Computed values

compound; system; method; remark; ¹⁷O C_Q [MHz]
amorphous In-Ga-Zn-O (In:Ga:Zn = 3:2:1); "O atom (bonded to 3 In and 1 Ga; 2.65 Å from the defect) at an O vacancy holding two H (charge +2; as one H on metal and a hydroxyl; the missing O was bonded to 3 In and 1 Ga; nearest metals In at 2.1 Å, In at 2.2 Å, Ga at 2.4 Å, In at 2.4 Å and Ga at 3.7 Å)"; LAK on r2SCAN geometries; "such values missed their lab check; a learned potential made the glass; the sign means little, as η is near 1"; 1.83
amorphous In-Ga oxide (In:Ga = 1:1); "O atom (bonded to 2 In and 2 Ga; 2.99 Å from the defect) at an O vacancy with one H 3.0 Å away (charge +1; as H on metal; the missing O was bonded to 2 In and 2 Ga; the metals nearest to the vacant site are In at 2.2 Å, Ga at 2.4 Å, Ga at 2.4 Å, In at 2.8 Å and Ga at 3.4 Å)"; LAK on r2SCAN geometries; "such values missed their lab check; a learned potential made the glass"; 3.56
gallium zinc oxide (amorphous, 1 Ga per 5 Zn); "O atom (bonded to 4 Zn; to 5 Zn without the defect; 3.06 Å from the defect) at interstitial H (charge -1; as a hydroxyl; nearest metals Zn at 2.5 Å, Zn at 2.6 Å, Zn at 2.7 Å, Zn at 2.8 Å and Zn at 2.9 Å)"; LAK on r2SCAN geometries; "such values missed their lab check; a learned potential made the glass; metals trap two of the electrons, and in HSE06 such forms are almost never as stable as charge +1; includes a lasting rearrangement of the glass"; -2.08
amorphous In-Ga-Zn oxide (In:Ga:Zn = 1:1:2); "O atom (bonded to 1 In and 2 Zn; 3.46 Å from the defect) at an O vacancy holding two H (charge +2; as one H on metal and a hydroxyl; the missing O was bonded to 1 In, 1 Ga and 2 Zn; nearest metals Zn at 2.0 Å, Zn at 2.0 Å, In at 2.2 Å, Ga at 2.4 Å and Zn at 3.4 Å)"; LAK on r2SCAN geometries; "such values missed their lab check; a learned potential made the glass"; 4.37
indium gallium oxide (amorphous, 1 In per 2 Ga); "O atom (bonded to 1 In and 2 Ga; 3.44 Å from the defect) at an O vacancy (charge 0; the missing O was bonded to 2 In and 1 Ga; nearest metals In at 1.6 Å, Ga at 1.8 Å, In at 2.7 Å, Ga at 3.0 Å and Ga at 3.3 Å)"; HSE06 on r2SCAN geometries; "such values missed their lab check; a learned potential made the glass"; 5.77
indium zinc oxide (amorphous, 1 In per 5 Zn); O atom (bonded to 4 Zn at 1.91 to 2.11 Å), quenched structure 4, no defects; r2SCAN with semicore states; "such values missed their lab check; a learned potential made the glass"; 3.77
amorphous Ga-Zn oxide (Ga:Zn = 1:1); O atom (bonded to 3 Ga at 1.86 to 1.90 Å) (the higher in coupling of 2 such), defect-free, quenched sample 3; LAK on r2SCAN geometries; "such values missed their lab check; a learned potential made the glass"; 5.86
amorphous In-Zn oxide (In:Zn = 5:1); "O atom (bonded to 1 In and 3 Zn; 2.78 Å from the defect) at interstitial H (charge +1; as a hydroxyl; nearest metals In at 2.7 Å, Zn at 2.7 Å, In at 2.8 Å, In at 2.9 Å and In at 3.2 Å)"; LAK on r2SCAN geometries; "such values missed their lab check; a learned potential made the glass; includes a lasting rearrangement of the glass"; 2.96